Simulation summary

Task: estimate the Boltzmann equation in PET-MAD, on a structure that the potential relaxed and DFT didn't, with Cu's mass set to 35.2 result for Li₂SrCu₂N₂ [I4₁/amd, no. 141] (temperature: 300, mass of: Cu, mass: 35.2).
Answer: proportion of lattice thermal conductivity due to intermode tunnelling at 300 K (Boltzmann transport, ML interatomic potential, modified mass for one element) 9 %, relative contribution of four-phonon processes to the scattering of heat-carrying modes at 300 K, from the Boltzmann transport equation with a machine-learned potential and one element's atomic mass modified 8 % and mean free path Λ50 at which the normalized cumulative κ_lat reaches 0.5 (BTE with an ML potential, one element's mass modified, T = 300 K) 17.7 nm